Calculated properties

B3 AlSb, nitrogen interstitial (N_i) by r2SCAN+rVV10 → Bader charge of the N atom (defect charge +1) -2.08 e, Bader charge of the N atom (defect charge 0) -2.09 e, Bader charge of the N atom (defect charge -1) -2.07 e, Bader charge of the N atom (defect charge -3) -2.50 e
cubic Cu2O in Pn-3m, cubic, nitrogen interstitial (N_i) by DFT (r2SCAN) (remark: this charge state isn't settled) → Bader charge of the N atom (defect charge +1) -0.95 e, Bader charge of the N atom (defect charge 0) -1.07 e, Bader charge of the N atom (defect charge -1) -1.12 e, Bader charge of the N atom (defect charge -2) -1.20 e